{"formula": "aqueous conversion of [Ru(C6H4O2)3]³⁻ (octahedral, doublet, ligand bound by 6 phenolic O) to [Ru(C6H4O2)2(C6H5O2)(OH)]³⁻ (octahedral, doublet, ligand bound by 5 phenolic O, protonated at phenolic O)", "case": "balanced by liquid water; ligand, in any protonation state: catecholate", "xc": "ωB97M-V/SMD//B3LYP-D4 with 12 explicit outer waters and a learned potential's vibrations", "remark": "not checked against measurements; unsure by about 10 kJ/mol", "ΔG° at 25 °C [kJ mol⁻¹]": 6.0}
{"formula": "extra O atom at an interstitial site near the amorphous La2O3/amorphous SiO2 interface", "case": "3.2 Å into the amorphous La2O3 from interface 1, bonded to 4 La + 1 O at charge +2, bonded to 4 La at charge -2", "xc": "HSE06", "remark": "one site in one model; a metastable level; includes a wider rearrangement of the stack; the defect moves or rebonds away from this site; not converged with the cell's size; its depth differs with its charge; this method missed its lab check; includes rebonding", "vertical trap level E_T − E_V(a-La2O3) for charge -1 → -2 [eV]": 3.03, "reorganisation energy released in charge state -2 after vertical charge transition from -1 [eV]": 2.12, "mass-weighted displacement ΔQ between charge states -1 and -2 [amu^½ Å]": 30.3}
{"formula": "aqueous Si-N scission with F⁻ as the etching species (SiF3-N(CH3)2 cluster for SiCN)", "case": "3 further explicit waters, etchant at 1 mol/L, associative path", "xc": "DLPNO-CCSD(T)/CBS//B3LYP-D4 plus ωB97M-V/SMD solvation", "remark": "this method missed its lab check; in ωB97M-V/SMD it lies below a neighboring minimum, so is no barrier from that side", "ΔG‡(TS1) vs. separated reactants (Si–F formation, 25 °C) [kJ mol⁻¹]": 40.5, "ΔG‡(TS2) with respect to the separated reactants for Si–O bond formation at 25 °C [kJ mol⁻¹]": 12.7, "ΔG(separated reactants → TS3) at 25 °C with 3 H transfers in TS3 [kJ mol⁻¹]": 20.7}
{"formula": "amorphous oxide with a metal composition of In:Ga:Zn = 1:2:1", "case": "O atom (neighbours Ga at 1.81 Å (which has 4 O), Zn at 1.83 Å (3 O), Zn at 1.96 Å (4 O); 2.87 Å from the defect) at an O vacancy (charge +2; the missing O was bonded to 1 In, 1 Ga and 1 Zn; nearest metals Zn at 2.4 Å, Ga at 2.8 Å, In at 2.9 Å, Ga at 3.1 Å and Ga at 3.2 Å)", "xc": "r2SCAN", "remark": "not checked against measurements; a learned potential made the glass; without the cell's charged background, about 0.2 eV higher per unit of positive charge; with the core hole its sign may differ", "initial-state O 1s core-level binding energy shift relative to the O average in the defect-free film [eV]": 0.32, "initial-state ΔBE(O 1s) vs. the same atom without the defect [eV]": 0.69}
{"formula": "α-quartz SiO2", "sg": "P3221, no. 154", "case": "Cd_Si, charge +2, spin 2, about C2 symmetry, nucleus: Si with 4 O at 1.58 to 1.68 Å, 1.68 Å from the atom with the most spin, mean of 4 alike", "xc": "HSE06", "remark": "a lower, rearranged state exists; the ground state is unsure", "local spin population from Voronoi analysis [electrons]": -0.013, "s-projected spin magnetization within the atom's PAW sphere [electrons]": -0.004, "p-orbital spin population in the atom's PAW sphere [electrons]": -0.011, "d-orbital spin population in the atom's PAW sphere [electrons]": -0.003}
{"formula": "AlN (space group P63mc) doped with 1.3×10²¹ cm⁻³ Sb (2.78% of the N sublattice)", "case": "periodic array of neutral dopants, at the undoped r2SCAN lattice, no spin-orbit coupling", "xc": "TASK on r²SCAN geometries", "remark": "not checked against measurements", "no. of free carriers per dopant (host conduction or valence band)": 0.00}
{"formula": "Cd-doped SiGe (F-43m, 6.25% of Ge sites substituted, 1.5×10²¹ cm⁻³)", "case": "ordered alloy, periodic array of neutral dopants, at the undoped r2SCAN lattice, no spin-orbit coupling", "xc": "TASK on r²SCAN geometries", "remark": "not checked against measurements", "change in energy with doping of the lowest level arising from valence band edge splitting [eV]": -0.841, "weight of the lowest split VBM level in the spectral function [%]": 23, "change in energy with doping of the next-to-lowest level arising from valence band edge splitting [eV]": 0.556, "VBM spectral weight (second split component from the bottom) [%]": 74}
{"formula": "amorphous Ga-Zn oxide (Ga:Zn = 2:1)", "case": "O atom (bonded to 1 Ga and 3 Zn; 3.51 Å from the defect) at an O vacancy (charge 0; the missing O was bonded to 2 Ga and 1 Zn; nearest metals Ga at 1.5 Å, Ga at 1.5 Å, Zn at 2.3 Å, Ga at 2.9 Å and Ga at 3.3 Å)", "xc": "r2SCAN", "remark": "such values missed their lab check; a learned potential made the glass", "electric quadrupole coupling constant C_Q of the O-17 nucleus [MHz]": 2.75, "EFG tensor asymmetry": 0.88}
{"formula": "a-ZrO2/a-SiO2 stack", "case": "Zr atom (bonded to 5 O at 1.93 to 2.17 Å; 2.0 Å from the defect's centre; 1.4 Å into the amorphous ZrO2 from the interface) at an O vacancy (charge +2; 0.3 Å into the amorphous ZrO2 from the interface) in a stack", "xc": "PBEsol ΔSCF on HSE06 geometries", "remark": "atoms' shifts narrowly missed their lab check; one small model of the interface; includes a wider rearrangement of the stack; atoms move off their sites", "Zr 3d chemical shift from the average binding energy in the bulk-like region of the amorphous ZrO2 in the absence of the defect [eV]": 0.73, "ΔE_init(Zr 3d) relative to the mean binding energy inside defect-free a-ZrO2 [eV]": 0.62, "final-state shift ΔE_FS(Zr 3d) vs. the mean line inside a-ZrO2 without the defect [eV]": 0.11}
{"formula": "4H-SiC", "sg": "P63mc, no. 186", "case": "C_Si-V_Si complex, on the hexagonal site of Si and the quasi-cubic site of Si, net spin 2 μB at charge -2 and 1 μB at charge -3", "xc": "HSE06", "remark": "the spin is unsure; such energies were too low in their lab check", "vertical optical transition energy for electron ionization at q = -3 [eV]": 0.70, "E_em^vert (h⁺ capture, initial q = -3) [eV]": 2.44, "vertical photoionisation energy for hole release from charge state -2 [eV]": 3.12}
{"formula": "hexagonal La2O3", "sg": "P-3m1, no. 164", "case": "Ge_La-Zr_La complex, charge +2", "xc": "r2SCAN", "remark": "such values missed their lab check", "initial-state chemical shift of the O 1s binding energy with respect to the defect-free host, averaged over 2 atoms located 4.4 Å from the center of the defect [eV]": -0.20, "O 1s binding energy shift relative to defect-free bulk in the initial-state approximation (single atom 5.2 Å from the defect centre) [eV]": -0.21}
{"formula": "antiferrodistortive SrTiO3", "case": "Mg_Ti-V_O complex, charge +1, spin 1/2, on the O site with 4 Sr and 2 Ti at a mean 2.49 Å, about C1 symmetry, nucleus: Sr with 12 O at 2.63 to 2.93 Å, 2.89 Å from the atom with the most spin", "xc": "DD-PBE0 on HSE06 geometries", "remark": "this charge is never the stable one; some of the distortion may be the host's own", "local spin population from Voronoi analysis [electrons]": -0.004}